Computed values

trirutile zinc antimonate
functional: r²SCAN
energy of formation: -1.6 eV per atom